DFT results

When a substitutional manganese impurity at the aluminum site in wurtzite AlN (charge +1, spin 3/2, about Cs symmetry, nucleus: Al with 4 N at 1.87 to 1.89 Å, 3.16 Å from the atom with the most spin, mean of 2 alike) is calculated with PBEsol on HSE06 geometries, the ²⁷Al C_Q is -2.46 MHz and the spin-up minus spin-down electron count in the atom's Voronoi cell is 0.017 electrons.